DFT results

* EuO<sub>2</sub>Rb in R-3m, rhombohedral, U: 5, valence: 3: r²SCAN+U, with Eu³⁺ and U = 5 eV position of the highest filled 4f level by r2SCAN+U -3.6 eV, position of the lowest empty 4f level by r2SCAN+U 2.2 eV
* hexagonal ytterbium oxide, U: 5, valence: 3: r²SCAN+U, with Yb³⁺ and U = 5 eV position of the highest filled 4f level by r2SCAN+U -3.0 eV, position of the lowest empty 4f level by r2SCAN+U 2.9 eV
* CCeLi<sub>8</sub> in P4/nmm, tetragonal, U: 5, valence: 3: r²SCAN+U, with Ce³⁺ and U = 5 eV position of the highest filled 4f level by r2SCAN+U -1.3 eV, position of the lowest empty 4f level by r2SCAN+U 3.5 eV
* BiOSm in P4/nmm, tetragonal, U: 9, valence: 3: r²SCAN+U, with Sm³⁺ and U = 9 eV position of the highest filled 4f level by r2SCAN+U -9.2 eV, position of the lowest empty 4f level by r2SCAN+U 0.9 eV
* PrSSe in P2<sub>1</sub>/c, monoclinic, U: 5, valence: 3: r²SCAN+U, with Pr³⁺ and U = 5 eV position of the highest filled 4f level by r2SCAN+U -3.9 eV, position of the lowest empty 4f level by r2SCAN+U 2.2 eV
* Al<sub>2</sub>Eu<sub>3</sub>P<sub>4</sub> in C2/c, monoclinic, U: 5, valence: 2: r²SCAN+U, with Eu²⁺ and U = 5 eV position of the highest filled 4f level by r2SCAN+U -1.1 eV, position of the lowest empty 4f level by r2SCAN+U 9.0 eV
* Eu2PBr2 in P-3m1, U: 5, valence: 2: r²SCAN+U, with Eu²⁺ and U = 5 eV position of the highest filled 4f level by r2SCAN+U -0.7 eV, position of the lowest empty 4f level by r2SCAN+U 9.3 eV
* perovskite gadolinium scandate, U: 5, valence: 3: r²SCAN+U, with Gd³⁺ and U = 5 eV position of the highest filled 4f level by r2SCAN+U -4.9 eV, position of the lowest empty 4f level by r2SCAN+U 7.0 eV